According to TASK, W2PtCo2Si4 [P3m1] has a density of states within about 0.2 eV of the Fermi energy of 0.479 states/eV per atom.